Simulation summary

A neutral Ge vacancy (V_Ge) (next to 3 Ge, 3 Nb, 2 Si and 2 Ti) in TiSiNbGe₃ (C2, No. 5) (36-atom simulation cell) was studied in r2SCAN, where its average displacement of first-nearest-neighbor atoms away from the defect site equals -0.037 Å and its largest displacement of a host atom equals 0.214 Å. Within PBEsol, a (101) film of Nb5Al3 (about 11 Å thick, with Zr for the outermost Nb) is found to have a work function of 3.9 eV. Within PET-OMat-S (machine-learned potential), SnPtRuSc (I4̄m2, No. 119) is found to have a formation enthalpy of -0.7 eV/atom. Ga₅Mn₂Ti (I4/mmm, No. 139) was studied in PBEsol, where its total magnetic moment per atom equals 0.6 μB per atom. A neutral P vacancy (V_P) (site 5 of 7) in Al₂Ga₆P₇Sb (P1, No. 1) (32-atom supercell, referenced to the pure elements) was studied in PBEsol (remark: doubtful), where its energy of formation equals 3.2 eV. Ga₇P₃As₂Sb₂ (Cm, No. 8) was studied in HSE12, where its calculated largest gap near E_F equals 0.561 eV and its calculated energy gap between occupied and unoccupied states equals 0.561 eV. Within OFR2, a neutral Ga vacancy (V_Ga) in GaMg₃ (Pmmn, No. 59) (supercell of 32 atoms, under gallium-rich conditions) (remark: doubtful: it includes the strain energy of another functional's geometry) is found to have an energy of formation of 1.2 eV. A neutral Te vacancy (site 4 of 4) in ZnIn5Te8 (C2) (28-atom cell, from the pure elements) was studied in PET-OMat-S (machine-learned potential), where its energy of formation equals 1.1 eV. Within WC, a neutral Ir vacancy (V_Ir) in Co₄IrZr (F4̄3m, No. 216) (24-atom simulation cell) is found to have an electronic density of states near the Fermi level (within about 0.4 eV) of 1.333 states/eV per atom, a DOS spin polarization near E_F of -51.18 %, a total spin magnetic moment of the cell of 22.65 μB and a maximum site-projected spin moment of 1.483 μB. Bi substituting for Te in SrAgTeF (P4/nmm) (1 in 8) was studied in WC (remark: doubtful: it includes the strain energy of another functional's geometry), where its ΔE_sub equals 1.6 eV. Within PBEsol, Ni₁₀NbTa (P1̄, No. 2) is found to have an electronic density of states near the Fermi level (within about 0.4 eV) of 0.939 states/eV per atom and a ΔE_mix vs. C2/m TaNi₅ and C2/m NbNi₅ of -0.021 meV/atom. Within PBEsol, AlPtW₂Mo₃Ti (Pm, No. 6) is found to have a formation enthalpy of -0.2 eV/atom. Within HSE06, Al replacing Sn (Al_Sn) (site 2 of 3) in Sn₃Ge₁₁ (R3m, No. 160) (site fraction 1/9) is found to have an electronic density of states near the Fermi level (within about 0.4 eV) of 0.087 states/eV per atom. A free-standing 2D crystal of Ga₂In₂Se₃Te (Pm, No. 6) (2L) was studied in r²SCAN+D3(BJ) (remark: doubtful), where its ionization potential equals 5.5 eV. Within vdW-DF-cx, a (001) surface slab of CuNi (t_film ≈ 8 Å, surface ∥ parent {10-11}_hex, Co replacing the outermost Cu) (remark: doubtful: the cells may differ in a second way, such as a distortion that only some of them made, so their differences needn't come from the stated change) is found to have a work function of 4.6 eV. the In₄SbSe₃(100) surface (I4/mmm, No. 139) (11.8 Å thick film) was studied in PET-MAD-S 1.6 (machine-learned potential), where its γ_surf equals 0.3 J m⁻². the Nb₂Ca₂O₇(110) surface (C2/m, No. 12) (10.9 Å thick film) was studied in vdW-DF3-opt1, where its ionization potential equals 6.8 eV. Within HSEsol, the (10-10) surface of La3RuIn (P63/mmc) (6.5 Å film) is found to have an electronic density of states near the Fermi level (within about 0.2 eV) of 0.760 states/eV per atom. A (010) surface slab of CuPt₆Co₅ (thickness ≈ 11 Å, indexed as {110} in the underlying tetragonal cell, Fe substituted for the outermost Co) was studied in HISS (remark: doubtful: the run may have ended in a false, metastable or unconverged electronic or spin state), where its electronic density of states near the Fermi level (within about 0.2 eV) equals 0.235 states/eV per atom and its DOS spin polarization near E_F equals -9.58 %. the AgSrBa₂(010) surface (Pnma, No. 62) (16.6 Å thick film) was studied in BLYP (remark: doubtful: it includes the strain energy of another functional's geometry), where its γ_surf equals 0.5 J m⁻². Within PBEsol, a neutral Ti-on-Ru antisite in Ti3RuPd4 (P4/mmm) (32-atom cell, from the pure elements) is found to have an energy of formation of 1.3 eV. Within r2SCAN, a neutral Pd-on-V antisite in VPd2NiGe2 (P-4m2) (24-atom cell, from the pure elements) is found to have an energy of formation of -1.0 eV. Within r2SCAN, vanadium replacing Ge in alpha-quartz GeO₂ (site fraction 1/9) is found to have a ΔE_sub of -1.9 eV. Zn₄SeSTe₂ (I4̄, No. 82) was studied in PBEsol, where its atomic volume equals 24 Å^3/atom.